Computed values

When a lone rhodium (Rh) atom on free-standing pristine monolayer 1H-MoS₂, lattice stretched 4% in both in-plane directions is calculated with HSE06+rVV10 on r²SCAN+rVV10 geometries (remark: the same calculation in r2SCAN+rVV10 missed its lab check), the maximum binding energy over all sites, relative to the free atom (positive = bound) is 2.85 eV and the transition-state energy for penetration relative to the free atom is -1.27 eV.